First-principles data

[ωB97M-V//ωB97X-D3(BJ)] gas-phase oxidative addition MoCp2 + H2 → MoH2Cp2 (remark: this method missed its lab check on activation energies): TS enthalpy relative to isolated reactants (triplet surface, T = 298 K) = 80.5 kJ mol⁻¹
[PBE0-D3(BJ)/SMD//B3LYP-D4 with 12 explicit outer waters] [Rh(H2O)6]3+ + Cl- = [RhCl(H2O)5]2+ + H2O (aqueous) (remark: the same calculation in ωB97M-V/SMD missed its lab check; the method's mean absolute error on like measurements is 2.2 log units): log10 of the association constant at 25 °C = 3.6